Simulation summary

formula & space group & system & functional & largest shift of a host atom [Å] \\
\hline
Y$_2$MnSe$_4$ (yttrium manganese selenide) & Fd-3m, #227 & neutral Se self-interstitial, 28-site supercell & DFT (r2SCAN) & 1.248 \\